Simulation summary

- Si$_2$GeSn (Cm, monoclinic), uniaxial [100] strain of -1%: DFT (PBEsol) mean atomic volume 23.6 Å3/atom
- Mn-Cu compound Mn$_2$Cu$_3$ (C2/m, monoclinic): PW91 magnetization M 1.27 μB/atom
- SiO$_2$ (I4$_1$/amd, tetragonal): DFT (PBEsol) static relative permittivity 8.9 [measured: SiO2 (phase not stated): static permittivity = 3.9]
- SnSiO$_4$ (Cmmm, orthorhombic), +1.5% biaxial strain parallel to (001), zero out-of-plane strain: HSE06@PBE calculated E$_g$ 3.30 eV